We ran TASK on an O vacancy near the interface of amorphous La2O3 on amorphous HfO2 (0.5 Å into the amorphous HfO2 from interface 1, at a site bonded to 2 Hf + 2 La) (remark: one site in one model; shallow levels aren't counted; a lower structure may be missing) and found that its stable charge state at the VBM of amorphous La2O3 is 2 e and its stable charge state at the CBM of amorphous La2O3 is -2 e.
When an O vacancy with added 2 H near the interface of amorphous La2O3 on amorphous SiO2 (0.5 Å into the amorphous La2O3 from interface 1) is calculated with HSE (remark: one site in one model; shallow levels aren't counted; the passivant doesn't stay bonded at the defect; includes a wider rearrangement of the stack; its depth differs with its charge), the stable charge state at the VBM of amorphous La2O3 is 4 e and the stable charge state at the CBM of amorphous La2O3 is 0.00 e.